Crystal  Space group  Functional  ΔH_f [eV atom⁻¹]
orthorhombic BiPdO₂I  Cmcm, no. 63  r2SCAN+rVV10  -0.75
triclinic RbTlSn₂F₆  P1, no. 1  r2SCAN+rVV10  -2.48
tetragonal Ag₂MgO₂  P4₁2₁2, no. 92  HSE06  -1.09
monoclinic RbScInSe₃  C2/m, no. 12  r2SCAN  -1.46
monoclinic FeInCl₃  C2/c, no. 15  r2SCAN+U+rVV10  -1.09
hexagonal ZrFe₆Ge₆  P6/mmm, no. 191  PBE  -0.27
SrCd2Si2  I4/mmm  r2SCAN  -0.25
rhombohedral ThCo  R-3m, no. 166  r2SCAN  -0.02